DFT results

When In₃Ga₂As₃Sb₂ (No. 44) (under uniaxial strain of -1.5% in the [010] direction) is calculated with TM, the total energy per atom referenced to zero strain is 1.525 meV/atom and the axial stress under uniaxial loading (tensile positive) is -1.059 GPa. When Zn₄P₂ClI (No. 166) is calculated with HSE06 hybrid DFT, the computed VBM–CBM gap is 0.00 eV. We ran DFT (PBEsol) on CuMnO₂ (No. 2) and found that its computed VBM–CBM gap is 0.60 eV. When Fe4CoAl5 (P4/mmm) is calculated with r2SCAN meta-GGA, the N(E) within ~0.2 eV of E_F is 0.736 states/eV per atom, the spin polarisation in the vicinity of the Fermi level is -75.05 % and the maximum local spin moment is 0.920 μ_B.